Calculated properties

r²SCAN+rVV10//rev-vdW-DF2 gives the elementary step CH2C* → CH2* + C* on RuAl(100) with Al termination (remark: the same calculation in rev-vdW-DF2 missed its lab check) an intrinsic activation energy of the surface step, from the adsorbed reactant of 1.93 eV.
ωB97M-V/C-PCM//B3LYP-D4 gives the aqueous cleavage of the Ta-O bond of TaO(OH)2-OTaO(OH)2 (a cluster model of Ta2O5) by HF2⁻ with NH4⁺ (3 further explicit waters, etchant at 1 mol/L, its parts already together, a path on which the metal first binds the new group) (remark: this method missed its lab check; no saddle was found, so a constrained structure stands in for it; in ωB97M-V/SMD it lies below a neighboring minimum, so is no barrier from that side; includes the metal's uptake of water; the metal may hold too few waters; forms with a further bridge, which can be much lower, were left out) a Gibbs free energy change at 25 °C on going from the separated reactants to transition state 4 (breaking of the Ta-O bond) of -133.0 kJ/mol.
PBEsol ΔSCF on r²SCAN+rVV10 geometries predicts that a C atom (in C2H6Al; bonded to 3 H and Al) of reacted AlMe2Cl (split into C2H6Al (on W) and Cl (on W)) on uncovered (110) face of tungsten (0.88 nm⁻² coverage) (remark: its lab check passed, but had no case like this; other products may be lower) has a binding energy of the C 1s photoemission line (zero at the Fermi level, calibrated using one measured line) of 283.33 eV.
ωB97M-V/SMD//B3LYP-D4 with 12 explicit outer waters predicts that the binding of C6H4O2²⁻ to [In(H2O)6]³⁺ in water to give [In(C6H4O2)(H2O)4]⁺ and 2 H2O (ligand, in any protonation state: catecholate) (remark: this method missed its lab check; the method's mean absolute error on like measurements is 1.8 log units) has a log K for binding at 25 °C of 20.8 and a ΔG°_rxn(25 °C) of -118.9 kJ/mol.
ωB97M-V//PBE0-D3(BJ) predicts that the gas-phase reaction HfCl3(NHtBu) → HfCl3(NH2) + Me2C=CH2 (remark: not checked against measurements) has an enthalpy of activation, ΔH‡, at T = 298 K for one step of 267.0 kJ/mol, a ΔG^‡ for one step at 298 K, 1 bar of 262 kJ/mol, a ΔG^‡ for one step at 500 K, 1 bar of 258 kJ/mol and a ΔG^‡ for one step at 700 K, 1 bar of 254 kJ/mol.
r²SCAN on r²SCAN+rVV10 geometries gives the reaction Si-H + NH3 → Si-NH2 + H2 of one molecule with one Si-H bond in amorphous SiN:H network in which H makes up 20% of the atoms (Si44N62H26 cell) (average of 3 typical bonds) (remark: barely checked against measurements; the glass is a bond-switching model; probably about 0.2 eV too low, to judge by coupled cluster on molecules) a reaction barrier measured from the molecule's most stable state beside the bond of 2.24 eV.
ωB97M-V//ωB97X-D3(BJ) predicts that the splitting of a free GeHF2 molecule into neutral GeF2 and H fragments (remark: not checked against measurements) has a bond strength (BDE, 0 K) of 0.93 eV.
r²SCAN with HSE06 band edges predicts that a Li-for-Mg substitution (Li_Mg) in rutile magnesium fluoride (P4_2/mnm) (each chemical potential set to the energy per atom of the pure element) (remark: not checked against measurements) has a defect formation energy E^f for a mid-gap Fermi level of 3.15 eV and a lowest-formation-energy charge state at midgap of -1 e.
rev-vdW-DF2//r²SCAN+rVV10 gives Sn(NMe2)4 adsorbed on α-cristobalite SiO2(101) with 2.4 OSiMe3 and 2.4 OH per nm² (undissociated, 0.61 molecules/nm²) (remark: not checked against measurements; one of several forms of this termination; at best metastable, as a reacted form is lower in r2SCAN+rVV10) an adsorbate binding energy Eb (more negative = stronger binding) of -0.67 eV.
RPBE//rev-vdW-DF2 predicts that tetragonal hafnium silicide (Hf5Si4) (P4_12_12) (remark: not checked against measurements) has a ΔGf(200 °C), harmonic approximation of -0.759 eV atom⁻¹, a ΔGf(300 °C), harmonic approximation of -0.756 eV atom⁻¹ and a ΔGf(400 °C), harmonic approximation of -0.753 eV atom⁻¹.
r²SCAN ΔSCF on r²SCAN+rVV10 geometries gives a surface Ni atom (bonded to 6 Al and 4 Ni, and to Si of the adsorbate; 0.2 Å below the adsorbate-free surface's top heavy atom) beside reacted SiI4 (split into Si (on Al and Ni) and 4 × I (on Al and Ni)) on bare, unpassivated (110) NiAl (1.08 nm⁻² coverage) (remark: its lab check passed, but had no case like this; other products may be lower) a binding energy of the Ni 2p3/2 photoemission line (zero at the Fermi level, calibrated using one measured line) of 853.07 eV, a Ni 2p3/2 chemical shift referenced to the substrate's own Ni 2p3/2 line of 0.20 eV, a Ni 2p3/2 XPS shift due to initial-state effects, measured from the substrate's own peak of 0.26 eV and a final-state term of ΔEB(Ni 2p3/2) relative to the substrate peak of -0.06 eV.
HSE06 (relaxed in HSE06) predicts that amorphous gallium zinc oxide (Ga:Zn = 1:2) with self-trapped holes forming a peroxide defect of charge +2 (location: within a few Å of O (VBM site), original bonds: Zn 1.89 Å, Zn 1.94 Å, Zn 1.96 Å, Zn 1.97 Å) (remark: a learned potential made the glass; not checked against measurements, and a related check on crystals missed; one site in one model) has an effective correlation energy U_eff of -0.32 eV.
optB88-vdW//rev-vdW-DF2 gives the conversion of adsorbed Mo(NH3)Cl to adsorbed Mo(HCl)(NH2) on Mo/N-terminated β-Mo2N(001) (remark: this method puts whole depositions too far uphill) a reaction energy for separately adsorbed reactants and products of 1.61 eV.
ωB97M-V//ωB97X-D3(BJ) predicts that gaseous MgCl(NHtBu) (name: (tert-butylamido)chloromagnesium) has a nitrogen 2p content of the orbital vacated by vertical electron removal of 84 %, a carbon 2p content of the orbital vacated by vertical electron removal of 8 % and an RMS radius of the vertically ionized orbital of 1.4 Å.
DD-r²SCAN + one-dimensional multiphonon theory with HSE06 coupling gives a Pd-for-Si substitution (Pd_Si) in 4H-silicon carbide (h configuration on the Si sublattice, M(q = -1) = 3 μ_B, M(q = -2) = 2 μ_B) (remark: from an extrapolated curve; such values missed their lab check badly, and real capture can be far faster) a σn (direct multiphonon, 300 K, q = -1) of 1.7e-18 cm².
r2SCAN meta-GGA gives a Ge-for-N substitution (Ge_N) in wurtzite gallium(III) nitride (charge -1, atom: Ge with 4 Ga at 2.21 to 2.22 Å, part of the defect) a net Bader charge on Ge in the ground state of -0.78 e.